GW (G0W0 from HSE06) gives Sb2Si2O7 (C2/m) a calculated band gap of 4.19 eV.

r²SCAN-L predicts that substitutional gallium (GaTi) in α-Ti (P6_3/mmc) (2.08% Ga doping) has a density of states within about 0.4 eV of the Fermi level of 1.217 states/eV per atom.

optPBE-vdW predicts that Cs2TlH3F6 (C2/m) (remark: doubtful: it includes the strain energy of another functional's geometry) has an energy of mixing from CsHF2 and TlHF2 in the R-3m structure of -1.136 meV/atom.

MACE-MPA-0 (machine-learned potential) gives the (110) surface of Co3Al2Si (P4/mmm) (3.9 Å film) a surface energy of 1.86 J/m².

r²SCAN+D4 predicts that substitutional iodine on the tellurium site (ITe) (next to 3 Mg and 1 Zn) in MgZn2SeTe2 (P3m1) (substituted fraction x = 1/18) has a substitution energy of 0.64 eV.

hybrid DFT (HSE06) gives the Nb2Mo(001) surface (I4/mmm) (14.6 Å thick film) a density of states within about 0.2 eV of the Fermi level of 0.584 states/eV per atom.

PET-OMat-S (machine-learned potential) gives the SrTaIr2Al(100) surface (I-4m2) (8.4 Å thick film) a surface energy of 1.39 J/m².

DFT (PBEsol) gives the (100) surface of TiNbSi4 (C2/m) (13.6 Å film) a surface energy of 1.76 J/m².

HISS predicts that Ti6V6MnCu2 (Fmmm) has a density of states within about 0.4 eV of the Fermi level of 0.798 states/eV per atom.

DFT (r2SCAN) gives a neutral vacant hafnium site (VHf) (site 2 of 4) in Hf4TaC3N2 (Cm) (30-atom cell, μ_i = μ_i(pure element)) a formation energy of 5.20 eV.

DFT-LDA predicts that a neutral vacant indium site (VIn) (next to 12 Cu and 4 In) in Cu8In3Sn (P3m1) (36-atom cell, μ_i = μ_i(pure element)) (remark: doubtful: it includes the strain energy of another functional's geometry) has a formation energy of 0.54 eV.

r²SCAN+SOC gives a neutral Si-on-Pt antisite (10-fold site) in Ca2Pt6Si3 (P31m) (33-atom cell, from the pure elements) a formation energy of 0.61 eV.

r²SCAN+D4 predicts that a two-dimensional crystal of BiSbSe2Te (R3m) (layer count 2) has an electron affinity of 4.70 eV.

MS-B86bl predicts that a two-dimensional crystal of Nb2Mo2S3Se5 (Cm) (layer count 2) (remark: doubtful) has an electron affinity of 5.56 eV.

hybrid DFT (HSE06) gives Na5RuO4 (C2/m) a volume of 14.4 Å³ per atom.

DFT (PBEsol) gives a neutral vacant oxygen site (VO) (site 1 of 2) in ZnAl2SnO6 (R3) (40-atom cell, μ_i = μ_i(pure element)) a formation energy of 5.33 eV.

r²SCAN+rVV10 gives the SrCrMn2F8(010) surface (Cmmm) (11.1 Å thick film) (remark: not the ground state) a net magnetic moment of 1.17 μB per atom.

DFT (r2SCAN) predicts that neutral antisite tantalum on the ruthenium sublattice (TaRu) in Ta2RuAl3 (P6_3/mmc) (36 atoms per supercell) has a mean outward shift of the defect site's first shell of neighbours of 0.099 Å and a largest shift of a host atom of 0.107 Å.

BEEF-vdW gives the Mo2VO6(001) surface (P4_2/mnm) (12.5 Å thick film) (remark: doubtful: the cell's symmetry or starting geometry may have kept it from a lower structure) a density of states within about 0.2 eV of the Fermi level of 0.513 states/eV per atom, a spin polarisation near the Fermi level of 37.61 % and a largest spin moment on one atom of 1.394 μB.

DFT (r2SCAN) gives the (110) surface of IrRhZnSn (F-43m) (8.8 Å film) a surface energy of 1.30 J/m².

r²SCAN+rVV10 gives a neutral Cr-on-Nb antisite in Nb2MoCrN4 (C2/m) (32-atom cell, from the pure elements) (remark: doubtful) a formation energy of 1.95 eV.

DFT (PBEsol) gives the (10-10) surface of MgGdAg (P-62m) (6.6 Å film) (remark: not the ground state) a calculated band gap of 0.00 eV.

r²SCAN+D3(BJ) predicts that CaMgP2TeSe5 (P1) has a hole mass (harmonic mean over directions) of 0.995 m_e and an energy of mixing from CaMgP2Se6 and CaMgP2Te6 in the R3 structure of 7.058 meV/atom.

DFT (r2SCAN) predicts that a neutral vacant sulfur site (Va_S) (next to 1 Mo and 2 V) in a sheet of MoVS4 (36-atom cell, μ_i = μ_i(pure element)) has a formation energy of 1.81 eV.